Calculated properties

Crystal; System; Functional; Remark; Initial-state O 1s binding-energy shift (relative to its element's mean in the defect-free film) [eV]; Initial-state O 1s binding-energy shift (relative to the same atom without the defect) [eV]
amorphous InGaZnO4 of low density (4.75 g/cm³); "O atom (of a hydroxyl; neighbours Ga at 1.85 Å (which has 4 O), In at 2.40 Å (5 O), In at 2.46 Å (5 O); H at 1.009 Å; 1.01 Å from the defect) at interstitial H (charge -1; as a hydroxyl; nearest metals Ga at 2.4 Å, Zn at 2.5 Å, In at 2.5 Å, Zn at 3.0 Å and In at 3.0 Å)"; DFT (r2SCAN); "not checked against measurements; a learned potential made the glass; it may ionize in a larger cell; metals trap two of the electrons, and in HSE06 such forms are almost never as stable as charge +1; without the cell's charged background, about 0.2 eV higher per unit of positive charge; with the core hole its sign may differ"; 0.83; 0.68
amorphous Ga-Zn oxide (Ga:Zn = 5:1); "O atom (of a hydroxyl; neighbours Ga at 1.88 Å (which has 4 O), Ga at 2.00 Å (5 O); H at 0.975 Å; 0.97 Å from the defect) at interstitial H (charge -1; as a hydroxyl; nearest metals Ga at 2.4 Å, Ga at 2.6 Å, Ga at 2.6 Å, Ga at 2.8 Å and Zn at 2.8 Å)"; DFT (r2SCAN); "not checked against measurements; a learned potential made the glass; it may ionize in a larger cell; metals trap two of the electrons, and in HSE06 such forms are almost never as stable as charge +1; includes a lasting rearrangement of the glass; without the cell's charged background, about 0.2 eV higher per unit of positive charge; with the core hole its sign may differ"; 0.96; 0.94
amorphous In-Ga-Zn oxide (In:Ga:Zn = 1:3:2); "O atom (bonded to 1 In, 1 Ga and 1 Zn; 3.14 Å from the defect) at an O vacancy holding one H (charge +1; as H on metal; the missing O was bonded to 1 In and 2 Ga; nearest metals Ga at 1.9 Å, Ga at 1.9 Å, In at 2.7 Å, Zn at 3.4 Å and In at 3.5 Å)"; DFT (r2SCAN); "not checked against measurements; a learned potential made the glass; without the cell's charged background, about 0.2 eV higher per unit of positive charge; with the core hole its sign may differ"; -0.08; 0.18
amorphous In-Ga-Zn-O (In:Ga:Zn = 2:3:1); "O atom (bonded to 1 In and 2 Ga; 3.75 Å from the defect) at interstitial H (charge -1; as H on metal; nearest metals Zn at 1.6 Å, Ga at 1.9 Å, Zn at 2.3 Å, Ga at 2.8 Å and Ga at 3.0 Å)"; DFT (r2SCAN); "not checked against measurements; a learned potential made the glass; usually not the lowest form at this charge; without the cell's charged background, about 0.2 eV higher per unit of positive charge; with the core hole its sign may differ"; -0.26; -0.01
amorphous In-Ga-Zn-O (In:Ga:Zn = 1:4:1); "O atom (bonded to 3 Ga; 3.26 Å from the defect) at an O vacancy holding one H (charge -1; as H on metal; the missing O was bonded to 3 Ga; nearest metals Ga at 1.5 Å, Ga at 1.6 Å, Ga at 2.1 Å, Ga at 2.7 Å and Ga at 3.4 Å)"; DFT (r2SCAN); "not checked against measurements; a learned potential made the glass; metals trap two of the electrons, and in HSE06 such forms are almost never as stable as charge +1; without the cell's charged background, about 0.2 eV higher per unit of positive charge; with the core hole its sign may differ"; 0.05; 0.00
non-crystalline In-Zn oxide of metal composition In:Zn = 1:5; "O atom (bonded to 1 In and 3 Zn; 3.46 Å from the defect) at an O vacancy holding one H (charge +1; as H on metal; the missing O was bonded to 4 Zn; nearest metals Zn at 2.0 Å, Zn at 2.1 Å, Zn at 2.2 Å, Zn at 2.6 Å and Zn at 3.6 Å)"; DFT (r2SCAN); "not checked against measurements; a learned potential made the glass; includes a lasting rearrangement of the glass; without the cell's charged background, about 0.2 eV higher per unit of positive charge; with the core hole its sign may differ"; -0.41; 0.14
amorphous In-Ga-Zn-O (In:Ga:Zn = 1:1:2); "O atom (bonded to 1 Ga and 2 Zn; 2.85 Å from the defect) at an O vacancy holding two H (charge +2; as one H on metal and a hydroxyl; the missing O was bonded to 1 In and 3 Zn; nearest metals Zn at 2.0 Å, Zn at 2.0 Å, In at 2.1 Å, Zn at 2.4 Å and Zn at 3.6 Å)"; DFT (r2SCAN); "not checked against measurements; a learned potential made the glass; without the cell's charged background, about 0.2 eV higher per unit of positive charge; with the core hole its sign may differ"; 0.04; 0.39
amorphous In-Ga-Zn-O (In:Ga:Zn = 5:1:3); "O atom (bonded to 3 In and 1 Zn; 3.82 Å from the defect) at an O vacancy holding one H (charge +1; as H on metal; the missing O was bonded to 2 In, 1 Ga and 1 Zn; nearest metals Ga at 2.0 Å, In at 2.3 Å, In at 2.5 Å, Zn at 2.5 Å and In at 3.4 Å)"; DFT (r2SCAN); "not checked against measurements; a learned potential made the glass; without the cell's charged background, about 0.2 eV higher per unit of positive charge; with the core hole its sign may differ"; 0.22; 0.08
non-crystalline In-Zn oxide of metal composition In:Zn = 1:2; "O atom (bonded to 1 In and 3 Zn; 2.93 Å from the defect) at an O vacancy holding two H (charge +2; as one H on metal and a hydroxyl; the missing O was bonded to 2 In and 2 Zn; nearest metals Zn at 1.9 Å, In at 2.0 Å, In at 2.3 Å, Zn at 3.0 Å and Zn at 3.5 Å)"; DFT (r2SCAN); "not checked against measurements; a learned potential made the glass; without the cell's charged background, about 0.2 eV higher per unit of positive charge; with the core hole its sign may differ"; -0.05; 0.23
non-crystalline In-Ga oxide of metal composition In:Ga = 3:1; "O atom (bonded to 4 In; 3.45 Å from the defect) at an O vacancy (charge 0; the missing O was bonded to 2 In and 2 Ga; nearest metals Ga at 1.8 Å, In at 1.9 Å, Ga at 2.2 Å, In at 2.7 Å and Ga at 3.3 Å)"; DFT (r2SCAN); "not checked against measurements; a learned potential made the glass; it may ionize in a larger cell; with the core hole its sign may differ"; -0.06; -0.17
amorphous In-Ga-Zn-O (In:Ga:Zn = 5:1:6); "O atom (bonded to 1 In and 3 Zn; 3.06 Å from the defect) at an O vacancy (charge +2; the missing O was bonded to 1 In, 1 Ga and 2 Zn; nearest metals Zn at 2.0 Å, Ga at 2.1 Å, In at 2.3 Å, Zn at 2.8 Å and Zn at 3.0 Å)"; DFT (r2SCAN); "not checked against measurements; a learned potential made the glass; without the cell's charged background, about 0.2 eV higher per unit of positive charge; with the core hole its sign may differ"; 0.02; 0.04
amorphous In-Ga-Zn-O (In:Ga:Zn = 3:1:2); "O atom (bonded to 1 In and 3 Zn; 3.60 Å from the defect) at an O vacancy holding one H (charge -1; as H on metal; the missing O was bonded to 2 In and 1 Ga; nearest metals In at 2.0 Å, In at 2.3 Å, Ga at 2.4 Å, Ga at 3.0 Å and Zn at 3.5 Å)"; DFT (r2SCAN); "not checked against measurements; a learned potential made the glass; metals trap two of the electrons, and in HSE06 such forms are almost never as stable as charge +1; without the cell's charged background, about 0.2 eV higher per unit of positive charge; with the core hole its sign may differ"; -0.01; 0.00